With r2SCAN+rVV10, we obtain for the reaction Mg-O + H2O → Mg-OH + H-O of one molecule with one Mg-O bond in amorphous CaMgSi2O6 (at one 2.01 Å bond picked as typical, with the attacked Mg bonded to 6 O, and the leaving O to 1 Si, 2 Mg and 1 Ca at angles of 100°, 110° and 126° to the bond, in the product) (remark: a learned potential made the glass; other bonds change too; the attacked bond doesn't fully break) a d(Mg–O) between the attacked and leaving atoms of 2.04 Å, an interatomic distance from the attacked Mg center to the O of the reacting molecule of 1.97 Å, an interatomic distance between the reacting molecule's O and the migrating H of 3.54 Å and a distance d(O–H) between the leaving and transferred atoms of 1.01 Å. Calculations on V3Zn2N (space group No. 213) (geometry optimized at the r²SCAN level) with PBEsol + Boltzmann transport with a constant mean free path (remark: the same calculation in r2SCAN missed its lab check) yield an apparent charge-carrier density from the modulus of the mean Hall constant at 295 K of 0.345 ×10²² cm⁻³ and a μH/λ at 295 K (mean free path λ in nm) of 4.36 cm²/Vs. With ωB97M-V//ωB97X-D3(BJ), we obtain for gaseous SiHFClI (name: chlorofluoroiodosilane) a Si 3p character of the excess-electron orbital in the relaxed anion of 29 %, an I 5p character of the excess-electron orbital in the relaxed anion of 26 %, a Si 3s character of the excess-electron orbital in the relaxed anion of 22 %, a Cl 3p character of the excess-electron orbital in the relaxed anion of 12 %, a residual weight of the relaxed anion's extra-electron orbital after projecting out the occupied free-atom shells of 4 % and an RMS orbital radius of the additional electron in the relaxed negative ion of 2.3 Å. Calculations on the solute Ru on the (100) surface of Cu (copper) (space group No. 225) (substitutional Ru on a mid-terrace top-layer Cu site of unreconstructed vicinal (9 -1 1), 11.4 Å wide terraces, one Ru every 7.6 Å along the [011] step direction) with GGA-PBEsol (remark: converged only to about 0.04 eV) yield a ΔΦ relative to the clean surface of 0.11 eV. With PBEsol ΔSCF on r2SCAN+rVV10 geometries, we obtain for a Si atom (in C6H19N2Si, which has no bond to the surface; bonded to 2 N and 2 C) of reacted SiMe2(NMe2)2 (turned into C6H19N2Si (with H from the slab, with no bond to the surface)) on OH-terminated anatase TiO2(001) (4.7 terminal OH nm⁻²) (adsorption density 0.78 nm⁻²) (remark: its lab check passed, but had no case like this; the real surface's full reconstruction is left out; other products may be lower) a Si 2p3/2 core-level binding energy (CLBE, from the surface's pre-adsorption vacuum level, aligned to one measured peak) of 107.31 eV. With LAK on r2SCAN geometries, we obtain for an In atom (neighbours O at 2.05, 2.05, 2.10 and 2.10 Å; nearest metal Zn at 3.24 Å; 3.48 Å from the defect) at interstitial H (charge 0; as H on metal; nearest metals In at 2.3 Å, Ga at 3.1 Å, In at 3.1 Å, Zn at 3.2 Å and In at 3.2 Å) in low-density a-InGaZnO4 model with ρ = 5.24 g·cm⁻³ (remark: a learned potential made the glass; the isotropic part lacks core polarization; this form is never the stable one in HSE06) a ¹¹⁵In Fermi contact hyperfine coupling of -29.7 MHz, a principal ¹¹⁵In hyperfine coupling constant of least magnitude of -28.8 MHz, an A_mid(¹¹⁵In) (hyperfine principal value of intermediate magnitude) of -29.4 MHz and a ¹¹⁵In hyperfine coupling tensor principal component (largest in magnitude) of -30.8 MHz. Calculations on an O atom (bonded to 2 In and 1 Ga at 1.83 to 2.20 Å) in amorphous In-Ga oxide (In:Ga = 1:1) (defect-free, quenched sample 2) with LAK on r2SCAN geometries (remark: such values missed their lab check; a learned potential made the glass) yield a ¹⁷O C_Q of 4.33 MHz. With dielectric-dependent range-separated hybrid r2SCAN, we obtain for W-doped Janus 2H-WSSe monolayer, W on the S sublattice, free-standing (remark: such values missed their lab check) a trap level Et − Ev (0/-1) of 2.09 eV, a trap depth Ec − Et (0/-1) of 0.68 eV and a Fermi-level position of the 0/-1 charge-state transition, with the vacuum level as zero of -4.03 eV. With GGA-PBEsol, we obtain for Mn5 cluster adsorbed on the bare TiN(111) surface with Ti termination (lowest-energy geometry found, no chemical reaction with the support) (remark: the same calculation in r2SCAN+rVV10 missed its lab check; the slab's magnetism may be an artefact) an Eb = [n E_adatom/slab − E_cluster/slab − (n − 1) E_slab]/n of 0.40 eV, a binding energy of one atom to the rest of the adsorbed cluster, relative to an isolated adatom (positive if bound) of 0.60 eV, an energy released per atom on forming the adsorbed cluster from free gas-phase atoms (positive if exothermic) of 3.86 eV and an energy to split into supported clusters of 3 and 2 atoms of 0.62 eV. With DFT-LDA, we obtain for Pca2₁ HfO2 with 3.12% Ba on cation sites, compensated by vacancies on 1.56% of O sites ((111) film, +1% biaxial strain, Hf31BaO63 SQS cell, homogeneous polarization switching via Pbcm with O crossing the cation planes) (remark: the same calculation in r2SCAN+rVV10 missed its lab check; real films switch at far lower fields) an Ec (intrinsic, max. path slope, forward) of 21.3 MV/cm and an intrinsic switching field from the maximum slope of the energy path, backward of 19.1 MV/cm. Calculations on H2 adsorbed on bare β-Ga2O3(010) (coverage 0.73 per nm², reacted: split into H (on Ga) and H (on O), 1 H-H bond opened) with r2SCAN+rVV10 (remark: the surface is metastable, as it has a lower form; other products may be lower) yield an energy of reactive adsorption from the gas phase, negative for exothermic adsorption of -1.06 eV. Calculations on the reaction CH3C(C)O* → CH3CO* + C* on Rh(111) with RPBE//rev-vdW-DF2 yield a barrier height from the adsorbed reactant to the transition state of 0.64 eV. Calculations on the elementary step SiH2Br* + * → SiH2* + Br* on TaSi2(10-12) with Si termination with RPBE//rev-vdW-DF2 yield a barrier height from the adsorbed reactant to the transition state of 0.17 eV. Calculations on the isolated neutral Hf–Pt diatomic system (collision: head-on, energy: CM frame, electronic state: lowest found) with scalar-relativistic PBE0 (remark: not checked against measurements) yield a turning-point distance for a collision energy of 300 eV of 0.988 Å, a turning-point distance for a collision energy of 1000 eV of 0.762 Å and a turning-point distance for a collision energy of 3000 eV of 0.580 Å. Calculations on AlF + H → Al + HF (all species adsorbed on Mo(110)) with r2SCAN+rVV10//rev-vdW-DF2 (remark: the same calculation in rev-vdW-DF2 missed its lab check) yield a reaction barrier referenced to the separately adsorbed reactants of 2.62 eV. With HSE06 on r2SCAN+rVV10 geometries, we obtain for Zr-substituted brookite TiO2 (3 Zr replacing Ti per 8 formula units) (SQS, no configurational averaging, zero stress, space group: P1) (remark: not checked against measurements; the brookite cell is partly reconstructed; the brookite cell's phonons weren't tested) a theoretical VBM–CBM gap of 4.42 eV.